- amorphous InGaZnO$_4$, O atom (of a hydroxyl; neighbours Zn at 2.00 Å (which has 4 O), In at 2.17 Å (5 O); H at 0.970 Å; 0.97 Å from the defect) at interstitial H (charge +1; as a hydroxyl; nearest metals Zn at 2.4 Å, Ga at 2.5 Å, In at 2.8 Å, In at 2.9 Å and Zn at 2.9 Å), 1 eV broadening, energies calibrated against the measured ZnO peak: LAK with a full core hole on r2SCAN geometries (remark: such values missed their lab check; a learned potential made the glass; includes a lasting rearrangement of the glass) O K-edge absorption onset at a cross section of 0.25 Mb 533.16 eV, intensity-weighted mean energy of the O K-edge absorption (528–548 eV) 539.27 eV, energy of the 1st of 2 peaks in the oxygen K-edge X-ray absorption spectrum 536.4 eV, O K-edge XAS peak position (peak 2 of 2) 546.5 eV